When La2AlSi3 (Imm2, #44) is calculated with r2SCAN+rVV10, the mass per unit volume is 4.85 g/cm³, the decomposition energy (negative if stable) is 2 meV per atom, the cohesive energy of the solid is 5.18 eV atom⁻¹ and the density of states at the Fermi level is 0.33 per eV per atom. When Sr2PdTiO6 (P6_3/mmc, #194) is calculated with r²SCAN, the mass per unit volume is 5.72 g/cm³, the decomposition energy (negative if stable) is 4 meV per atom and the cohesive energy of the solid is 5.48 eV atom⁻¹.